DFT results

1. trigonal potassium aluminium molybdate (KAlMo₂O₈) (No. 164): HSE06@PBE calculated smallest valence-to-conduction band gap at the same k-point 5.728 eV
2. monoclinic Pt₃Ni₃Ge₂Si (No. 6): PBEsol calculated energy band gap 0.00 eV
3. InBP2 (R3m), neutral In vacancy, 28-atom cell, from the pure elements: SevenNet-0 (machine-learned potential) formation energy -2.72 eV
4. (112̄0) rhombohedral Ga₂NP surface (No. 160), slab thickness = 7.1 Å: PET-OMat-S (machine-learned potential) surface energy per unit area 0.47 J/m2
5. (112̄0) trigonal Ga₃SbAs₂ surface (No. 156), slab thickness = 4.2 Å: HSEsol calculated energy band gap 1.87 eV
6. monoclinic W₂S₃Se (No. 8), 2D sheet, 2 monolayers: PBEsol (remark: doubtful) IP 4.82 eV
7. NbW₂S₆, neutral S vacancy (VS) (next to 1 Nb and 2 W) in a sheet, 27-atom supercell: r²SCAN distance between the outermost atomic planes 3.175 angstrom, mean outward NN displacement Δr around the defect 0.137 angstrom, maximum host-atom displacement 0.422 angstrom
8. tetragonal SiGe₅N₈ (No. 82): MACE-MPA-0 (machine-learned potential) K_0 187 GPa